Compound, System, Functional, Remark, Result
a-Ga2O3, "O atom (neighbours Ga at 1.80 Å (which has 4 O), Ga at 1.81 Å (5 O), Ga at 1.89 Å (4 O); 2.72 Å from the defect) at an O vacancy (charge +1; the missing O was bonded to 3 Ga; nearest metals Ga at 1.7 Å, Ga at 1.9 Å, Ga at 2.4 Å, Ga at 3.3 Å and Ga at 3.6 Å)", LAK on r2SCAN geometries, a learned potential made the glass; this form is never the stable one in HSE06, s-projected atomic spin population (PAW sphere) 0.007 electrons; p-electron spin moment of the atom within its PAW sphere 0.040 electrons
amorphous In-Ga-Zn oxide (In:Ga:Zn = 2:1:2), "O atom (neighbours Zn at 1.95 Å (which has 4 O), Zn at 2.09 Å (4 O), In at 2.15 Å (5 O), Zn at 2.16 Å (4 O); 2.66 Å from the defect) at interstitial H (charge 0; as H on metal; nearest metals Zn at 1.7 Å, Ga at 3.0 Å, Zn at 3.4 Å, In at 3.4 Å and In at 3.5 Å)", HSE06 on r2SCAN geometries, a learned potential made the glass; the structure isn't a minimum in HSE06; this form is never the stable one in HSE06, s-projected atomic spin population (PAW sphere) 0.006 electrons; p-electron spin moment of the atom within its PAW sphere 0.091 electrons
amorphous In-Ga-Zn-O (In:Ga:Zn = 3:1:2), "H atom (neighbours In at 1.89 Å (which has 4 O), In at 1.91 Å (5 O); nearest O at 2.33 and 2.35 Å) at an O vacancy holding one H (charge 0; as H on metal; the missing O was bonded to 3 In and 1 Ga; nearest metals Zn at 1.7 Å, Ga at 1.8 Å, In at 2.5 Å, Zn at 2.9 Å and Zn at 3.5 Å)", LAK on r2SCAN geometries, a learned potential made the glass; this form is never the stable one in HSE06, s-projected atomic spin population (PAW sphere) 0.006 electrons
amorphous In-Ga-Zn-O (In:Ga:Zn = 2:3:1), "In atom (neighbours O at 2.03, 2.07, 2.09, 2.21 and 2.28 Å; nearest metal Zn at 2.93 Å; 2.31 Å from the defect) at an O vacancy (charge +1; the missing O was bonded to 1 In and 2 Ga; nearest metals Ga at 1.8 Å, Ga at 2.0 Å, In at 2.3 Å, Ga at 3.4 Å and Zn at 3.6 Å)", r²SCAN, a learned potential made the glass; this form is never the stable one in HSE06, s-projected atomic spin population (PAW sphere) 0.004 electrons; p-electron spin moment of the atom within its PAW sphere 0.001 electrons; d component of the site-projected spin magnetisation (PAW sphere) 0.003 electrons
amorphous In-Ga-Zn-O (In:Ga:Zn = 5:1:3), "Ga atom (neighbours O at 1.79, 1.84 and 1.84 Å; nearest metal In at 3.01 Å; 2.13 Å from the defect) with the most spin in its sphere at an O vacancy (charge +1; the missing O was bonded to 2 In, 1 Ga and 1 Zn; nearest metals Ga at 2.1 Å, In at 2.2 Å, In at 2.5 Å, Zn at 2.5 Å and In at 3.5 Å)", LAK on r2SCAN geometries, a learned potential made the glass; the structure isn't a minimum in HSE06; it may ionize in a larger cell; this form is never the stable one in HSE06, s-projected atomic spin population (PAW sphere) 0.030 electrons; p-electron spin moment of the atom within its PAW sphere 0.042 electrons; d component of the site-projected spin magnetisation (PAW sphere) 0.012 electrons
a-InGaZnO4, "H atom (neighbours Zn at 1.62 Å (which has 2 O); nearest O at 2.93 and 2.94 Å; H at 1.80 Å) with the most spin in its sphere at an O vacancy holding two H (charge +1; as two H on metals; the missing O was bonded to 1 Ga and 2 Zn; nearest metals Zn at 1.7 Å, Zn at 2.6 Å, Ga at 3.5 Å, Zn at 3.5 Å and Zn at 3.5 Å)", r²SCAN, a learned potential made the glass; this form is never the stable one in HSE06, s-projected atomic spin population (PAW sphere) 0.185 electrons
"indium gallium oxide (amorphous, 1 In per 5 Ga)", "In atom (neighbours O at 2.05, 2.14, 2.14, 2.15, 2.44 and 2.54 Å; nearest metal Ga at 2.94 Å; 4.66 Å from the defect) at an O vacancy (charge +1; the missing O was bonded to 3 Ga; nearest metals Ga at 1.8 Å, Ga at 2.2 Å, Ga at 2.2 Å, Ga at 2.7 Å and Ga at 3.4 Å)", HSE06 on r2SCAN geometries, a learned potential made the glass; this form is never the stable one in HSE06, s-projected atomic spin population (PAW sphere) 0.005 electrons; p-electron spin moment of the atom within its PAW sphere 0.003 electrons; d component of the site-projected spin magnetisation (PAW sphere) 0.002 electrons
amorphous In-Ga-Zn-O (In:Ga:Zn = 1:2:1), "O atom (neighbours Zn at 1.91 Å (which has 4 O), Ga at 1.94 Å (4 O), Zn at 2.14 Å (5 O), In at 2.15 Å (6 O); 3.27 Å from the defect) at an O vacancy holding two H (charge +1; as H2; the missing O was bonded to 1 In, 1 Ga and 1 Zn; nearest metals Ga at 2.0 Å, Zn at 2.0 Å, In at 2.9 Å, Ga at 3.1 Å and Ga at 3.2 Å)", LAK on r2SCAN geometries, a learned potential made the glass; this form is never the stable one in HSE06, s-projected atomic spin population (PAW sphere) 0.003 electrons; p-electron spin moment of the atom within its PAW sphere 0.042 electrons
amorphous In-Ga-Zn-O (In:Ga:Zn = 3:1:1), "In atom (neighbours O at 2.08, 2.09, 2.24 and 2.37 Å; nearest metal Ga at 3.11 Å; 1.89 Å from the defect) with the most spin in its sphere at an O vacancy (charge +1; the missing O was bonded to 3 In and 1 Ga; nearest metals In at 1.9 Å, Ga at 2.0 Å, In at 2.7 Å, In at 2.7 Å and In at 3.6 Å)", HSE06 on r2SCAN geometries, a learned potential made the glass; this form is never the stable one in HSE06, s-projected atomic spin population (PAW sphere) 0.092 electrons; p-electron spin moment of the atom within its PAW sphere 0.068 electrons; d component of the site-projected spin magnetisation (PAW sphere) 0.008 electrons
"indium gallium oxide (amorphous, 1 In per 2 Ga)", "In atom (neighbours O at 2.14, 2.17, 2.18, 2.19, 2.24 and 2.32 Å; nearest metal Ga at 3.10 Å; 4.77 Å from the defect) at an O vacancy holding one H (charge 0; as H on metal; the missing O was bonded to 2 In and 1 Ga; nearest metals Ga at 1.6 Å, In at 2.2 Å, In at 2.7 Å, Ga at 3.1 Å and Ga at 3.4 Å)", LAK on r2SCAN geometries, a learned potential made the glass; this form is never the stable one in HSE06, s-projected atomic spin population (PAW sphere) 0.003 electrons; p-electron spin moment of the atom within its PAW sphere 0.002 electrons; d component of the site-projected spin magnetisation (PAW sphere) 0.001 electrons
amorphous In-Ga-Zn-O (In:Ga:Zn = 4:1:1), "In atom (neighbours O at 2.01, 2.04, 2.12 and 2.14 Å; nearest metal Zn at 2.90 Å; 4.53 Å from the defect) at an O vacancy (charge +1; the missing O was bonded to 1 In, 1 Ga and 2 Zn; nearest metals Ga at 1.8 Å, In at 2.3 Å, Zn at 2.3 Å, Zn at 2.5 Å and Zn at 3.4 Å)", LAK on r2SCAN geometries, a learned potential made the glass; it may ionize in a larger cell; this form is never the stable one in HSE06, s-projected atomic spin population (PAW sphere) 0.003 electrons; p-electron spin moment of the atom within its PAW sphere 0.002 electrons; d component of the site-projected spin magnetisation (PAW sphere) 0.001 electrons
amorphous In-Ga-Zn-O (In:Ga:Zn = 1:1:4), "Zn atom (neighbours O at 1.93, 1.95, 2.01 and 2.19 Å; nearest metal Zn at 2.70 Å; 2.62 Å from the defect) at interstitial H (charge 0; as H on metal; nearest metals Zn at 1.8 Å, Zn at 2.0 Å, In at 2.4 Å, Zn at 2.6 Å and In at 3.0 Å)", r²SCAN, a learned potential made the glass; the structure isn't a minimum in HSE06; this form is never the stable one in HSE06, s-projected atomic spin population (PAW sphere) -0.003 electrons; p-electron spin moment of the atom within its PAW sphere -0.003 electrons; d component of the site-projected spin magnetisation (PAW sphere) 0.002 electrons
"indium zinc oxide (amorphous, 2 In per 1 Zn)", "In atom (neighbours O at 2.12, 2.14, 2.15, 2.32, 2.40 and 2.45 Å; nearest metal Zn at 2.94 Å; 4.39 Å from the defect) at an O vacancy (charge +1; the missing O was bonded to 3 In; nearest metals In at 2.0 Å, In at 2.1 Å, In at 2.9 Å, In at 3.2 Å and In at 3.7 Å)", HSE06 on r2SCAN geometries, a learned potential made the glass; it may ionize in a larger cell; this form is never the stable one in HSE06, s-projected atomic spin population (PAW sphere) 0.005 electrons; p-electron spin moment of the atom within its PAW sphere 0.001 electrons; d component of the site-projected spin magnetisation (PAW sphere) 0.000 electrons
"indium zinc oxide (amorphous, 1 In per 5 Zn)", "Zn atom (neighbours O at 1.95, 2.01, 2.04 and 2.05 Å; nearest metal Zn at 2.78 Å; 2.26 Å from the defect) at an O vacancy holding one H (charge 0; as H on metal; the missing O was bonded to 1 In and 2 Zn; nearest metals In at 1.7 Å, Zn at 2.2 Å, Zn at 2.5 Å, Zn at 2.6 Å and Zn at 3.1 Å)", HSE06 on r2SCAN geometries, a learned potential made the glass; this form is never the stable one in HSE06, s-projected atomic spin population (PAW sphere) -0.001 electrons; p-electron spin moment of the atom within its PAW sphere -0.001 electrons; d component of the site-projected spin magnetisation (PAW sphere) 0.001 electrons
amorphous Ga-Zn oxide (Ga:Zn = 2:1), "Ga atom (neighbours O at 1.85, 1.87, 1.92 and 1.97 Å; nearest metal Ga at 2.92 Å; 2.21 Å from the defect) at an O vacancy (charge +1; the missing O was bonded to 3 Ga; nearest metals Ga at 1.6 Å, Ga at 1.9 Å, Ga at 2.2 Å, Zn at 3.4 Å and Ga at 3.5 Å)", HSE06 on r2SCAN geometries, a learned potential made the glass; this form is never the stable one in HSE06, s-projected atomic spin population (PAW sphere) 0.001 electrons; p-electron spin moment of the atom within its PAW sphere 0.008 electrons; d component of the site-projected spin magnetisation (PAW sphere) 0.005 electrons
amorphous In-Ga oxide (In:Ga = 3:1), "H atom (neighbours Ga at 1.68 Å (which has 4 O), In at 1.88 Å (4 O); nearest O at 2.43 and 2.44 Å) at an O vacancy holding one H (charge 0; as H on metal; the missing O was bonded to 2 In and 1 Ga; nearest metals In at 2.0 Å, In at 2.1 Å, In at 3.4 Å, In at 3.5 Å and In at 3.7 Å)", HSE06 on r2SCAN geometries, a learned potential made the glass; this form is never the stable one in HSE06, s-projected atomic spin population (PAW sphere) 0.002 electrons